α-cristobalite SiO$_{2}$(101) slab bearing 4.9 single silanols (≡Si-OH) per square nanometer of surface, band of the Si-O stretch of OH bonded to Hf and Si (one mode per cell) at the reacting site after the step Si-O-H* + HfCl4 → Si-O-HfCl3* + HCl (earlier: SiCl4 binds at O-H and loses Cl as HCl, then H2O replaces the grafted group's Cl with OH, releasing HCl (three times)), simulation cell of 1.6 nm² by r²SCAN+rVV10 (remark: the product may have lower forms) → d$_{avg}$ of the bonds involved in the stretching mode 1.674 Å, bond-parallel Cartesian force constant k$_{∥}$ between the two bonded atoms 18.9 eV/Å²